| Compound | Space group | Method | Bulk modulus [GPa] | experiment |
|---|---|---|---|---|
| TiCoB | P-62m, #189 | r2SCAN meta-GGA | 252 | - |
| CrWN2 | Cmcm, #63 | r2SCAN meta-GGA | 272 | - |
| Rb4V2O7 | C2/m | r2SCAN+rVV10 | 37 | - |
| Zn2NBr | Pna2_1, #33 | r2SCAN+rVV10 | 56 | - |
| La2Cu4O7 | C2/m, #12 | r2SCAN+rVV10 | 63 | - |
| CoNiAlSi | P2_1, #4 | r2SCAN meta-GGA | 204 | - |
| TiNbAlB6 | P-6m2, #187 | r2SCAN meta-GGA | 257 | - |
| Li2Ti2NbF15 | I4/m | r2SCAN+rVV10 | 31 | - |
| Cr3MnB2 | Fmm2 | r2SCAN meta-GGA | 228 | - |
| ScMg5Au4 | R-3m, #166 | r2SCAN meta-GGA | 81 | - |
| LaNi2GaGe | I4mm, #107 | r2SCAN meta-GGA | 104 | - |
| ScHfReIr7 | Amm2 | r2SCAN meta-GGA | 287 | - |
| LaCl | R-3m, #166 | r2SCAN+rVV10 | 24 | - |
| CsLiCo4As4 | P4/mmm, #123 | r2SCAN meta-GGA | 63 | - |
| wurtzite MgS | P63mc | r2SCAN meta-GGA | 60 | MgS (Fm-3m): bulk modulus = 78.9 GPa |
| TiCuSi | P-62m, #189 | r2SCAN meta-GGA | 152 | - |
| PbCdTi2O6 | R-3, #148 | r2SCAN meta-GGA | 43 | - |
| MgAg3Al2 | Immm, #71 | r2SCAN meta-GGA | 95 | - |
| Ti4WSi3 | I4/mcm, #140 | r2SCAN meta-GGA | 171 | - |
| NaGeH3 | R3m, #160 | r2SCAN meta-GGA | 11 | - |
| Ca2O(OH)2 | P-3m1 | r2SCAN+rVV10 | 49 | - |
| YCdGa | P6_3mc, #186 | r2SCAN meta-GGA | 72 | - |
| GdCoGa5 | P4/mmm, #123 | r2SCAN meta-GGA | 95 | - |
| BaB6 | Pm-3m, #221 | GGA-PBE | 146 | - |